NbVO5 (space group Pnma) by r2SCAN => electric field gradient Vzz at Nb 0.58 ×10²¹ V/m², asymmetry parameter of the electric field gradient at Nb 0.53, abs(CQ) for Nb 4.49 MHz, highest pure quadrupole resonance frequency of niobium 0.732 MHz, electric field gradient Vzz at V -1.02 ×10²¹ V/m², asymmetry parameter of the electric field gradient at V 0.49
holmium nickel carbide (HoNiC2) (space group #38) by r2SCAN => electric field gradient Vzz at Ni -0.85 ×10²¹ V/m², asymmetry parameter of the electric field gradient at Ni 0.49, abs(CQ) for Ni 3.32 MHz, highest pure quadrupole resonance frequency of nickel 1.73 MHz, electric field gradient Vzz at C -2.75 ×10²¹ V/m², asymmetry parameter of the electric field gradient at C 0.26
francium rubidium telluride (FrRbTe) (space group #62) by r²SCAN+rVV10 => electric field gradient Vzz at Te 1.07 ×10²¹ V/m², asymmetry parameter of the electric field gradient at Te 0.28
NbRhB3 (space group Cmcm) by r2SCAN => electric field gradient Vzz at Nb 4.29 ×10²¹ V/m², asymmetry parameter of the electric field gradient at Nb 0.35, abs(CQ) for Nb 33.2 MHz, highest pure quadrupole resonance frequency of niobium 5.48 MHz, electric field gradient Vzz at Rh 4.31 ×10²¹ V/m², asymmetry parameter of the electric field gradient at Rh 0.05
thallium tungsten chloride (Tl2WCl6) (space group #139) by r²SCAN+U+rVV10 => electric field gradient Vzz at Tl 3.13 ×10²¹ V/m², asymmetry parameter of the electric field gradient at Tl 0.01, electric field gradient Vzz at W -25.9 ×10²¹ V/m², asymmetry parameter of the electric field gradient at W 0.00
Pd-Au-Zn compound PdAu2Zn7 (space group #156) by r2SCAN => electric field gradient Vzz at Pd 3.82 ×10²¹ V/m², asymmetry parameter of the electric field gradient at Pd 0.00, abs(CQ) for Pd 61.0 MHz, highest pure quadrupole resonance frequency of palladium 18.3 MHz
Mg-Au-Zn-Ga compound MgAu2ZnGa (space group #156) by r2SCAN => electric field gradient Vzz at Mg 2.78 ×10²¹ V/m², asymmetry parameter of the electric field gradient at Mg 0.00, abs(CQ) for Mg 13.4 MHz, highest pure quadrupole resonance frequency of magnesium 4.02 MHz, electric field gradient Vzz at Zn -6.96 ×10²¹ V/m², asymmetry parameter of the electric field gradient at Zn 0.00
Cs2 P2 Se6 (space group #71) by r²SCAN+rVV10 => electric field gradient Vzz at Cs 4.73 ×10²¹ V/m², asymmetry parameter of the electric field gradient at Cs 0.50, abs(CQ) for Cs 0.392 MHz, highest pure quadrupole resonance frequency of cesium 0.082 MHz, electric field gradient Vzz at P -3.84 ×10²¹ V/m², asymmetry parameter of the electric field gradient at P 0.41
magnesium manganese scandium oxide (MgMnSc2O6) (space group #148) by r²SCAN+U => electric field gradient Vzz at Mg 0.68 ×10²¹ V/m², asymmetry parameter of the electric field gradient at Mg 0.00, abs(CQ) for Mg 3.25 MHz, highest pure quadrupole resonance frequency of magnesium 0.976 MHz, electric field gradient Vzz at Mn -1.06 ×10²¹ V/m², asymmetry parameter of the electric field gradient at Mn 0.00
YMg4Zn2 (space group P42/mnm) by r2SCAN => electric field gradient Vzz at Zn 2.67 ×10²¹ V/m², asymmetry parameter of the electric field gradient at Zn 0.32, abs(CQ) for Zn 7.87 MHz, highest pure quadrupole resonance frequency of zinc 2.32 MHz
YPtCuGe2 (space group I-4m2) by r2SCAN => electric field gradient Vzz at Y -0.35 ×10²¹ V/m², asymmetry parameter of the electric field gradient at Y 0.00, electric field gradient Vzz at Cu 0.74 ×10²¹ V/m², asymmetry parameter of the electric field gradient at Cu 0.00, abs(CQ) for Cu 3.96 MHz, highest pure quadrupole resonance frequency of copper 1.98 MHz
sodium mercury bromide (Na4HgBr4) (space group #87) by r²SCAN+rVV10 => electric field gradient Vzz at Na 0.58 ×10²¹ V/m², asymmetry parameter of the electric field gradient at Na 0.11, abs(CQ) for Na 1.46 MHz, highest pure quadrupole resonance frequency of sodium 0.729 MHz, electric field gradient Vzz at Br -1.12 ×10²¹ V/m², asymmetry parameter of the electric field gradient at Br 0.40